La5LuIn2N2 (space group I4/mmm, No. 139) | SevenNet-0 (machine-learned potential) | bulk modulus 73 GPa
Sr2BiBr (space group R-3m, No. 166) | AFQMC | cohesive energy 3.390 eV/atom